DFT results

Within DFT-r2SCAN, Ag2HgSnSe2S2 [C2] is found to have a net magnetization of 0.00 Bohr magnetons per atom.

Within DFT-r2SCAN, LaRh3Sb2 [Pnma] is found to have a net magnetization of 0.00 Bohr magnetons per atom.

Within DFT-r2SCAN, NaV2O4 [Pmmn] is found to have a ΔHf of -2.52 eV per atom.

The (010) surface of SnTa2Se4 [Imm2] was studied in r²SCAN+rVV10, where its surface energy σ equals 0.24 J/m^2.

ilmenite-type ZnGeO3 (temperature: 300) was studied in DFT-PBEsol, where its κL in the highest-conductivity direction (BTE, PBEsol, 300 K) equals 9.50 W/(m K), its orientation-averaged κph at room temperature with all elements monoisotopic, from PBEsol Boltzmann transport equals 8.54 W/(m K), its PBEsol-BTE ratio of four-phonon to total scattering for heat-transporting modes at room temperature equals 10.8 %, its PBEsol BTE phonon MFP at 50% thermal conductivity accumulation at room temperature equals 41.0 nm, its lattice thermal conductivity along the a axis at room temperature from the Boltzmann transport equation with the PBEsol functional equals 9.50 W/(m K) and its κph,b (300 K, PBEsol BTE) equals 9.50 W/(m K).

Al2SbAs [P-4m2] was studied in Boltzmann equation in r²SCAN+rVV10, where its proportion of κL due to wave-like phonon tunnelling at room temperature (Boltzmann equation, r2SCAN) equals 0.00 %, its ratio of largest to smallest principal lattice thermal conductivity at room temperature from the phonon Boltzmann equation at the r²SCAN level equals 1.22, its lattice contribution to the thermal conductivity along the least conducting axis at room temperature, calculated by solving the BTE with the r²SCAN functional equals 44.38 W/(m K), its r2SCAN BTE mode-averaged phonon linewidth normalized by frequency at room temperature equals 0.20 % and its r²SCAN+rVV10 κl,avg at room temperature equals 51.0 W/(m K).

Within DFT-r2SCAN, MnScO3 [P2_1/c] (remark: without scattering by spins) is found to have a lattice thermal conductivity along the a axis at room temperature from the Boltzmann transport equation with r2SCAN of 3.24 W/(m K), a BTE-calculated b-direction phonon thermal conductivity κph at room temperature in r2SCAN of 3.61 W/(m K), a c-axis κ_lat at room temperature from first-principles Boltzmann transport (r²SCAN) of 3.00 W/(m K), an isotopically pure average lattice thermal conductivity at room temperature (r2SCAN, BTE) of 3.16 W/(m K) and a κL along the highest-κ direction at room temperature (r2SCAN, BTE) of 3.61 W/(m K).

Within r²SCAN+rVV10, RbIF4 [I4/mcm] is found to have a net magnetization of 0.00 Bohr magnetons per atom.